DFT results

| crystal | space group | system | theory | remark | isotropic ¹³⁹La hyperfine coupling a [MHz] | axial ¹³⁹La hyperfine coupling b (A∥ = a + 2b) [MHz] |
|---|---|---|---|---|---|---|
| hexagonal La2O3 | P-3m1 | V_La–N_O center, charge -3, spin 1/2, on the O site with 6 La at a mean 2.73 Å, about C1 symmetry, nucleus: La with 6 O at 2.28 to 2.84 Å and 1 N at 2.73 Å, 2.73 Å from the atom with the most spin, mean of 2 alike | r2SCAN on HSE06 geometries | the isotropic part lacks core polarization | -17.4 | 3.19 |